m-HfO2 (001) slab in vacuum (P21/c, 6 cation layers), 2×1 cell, bare, 1 La on Hf sites and 1 F on O sites per 53 Å² cell, dopants in the outermost cation layer / r2SCAN on r2SCAN+rVV10 geometries (remark: the same calculation in r2SCAN+rVV10 missed its lab check) / segregation energy E_seg relative to the centre of the film (negative if favourable): -3.105 eV per La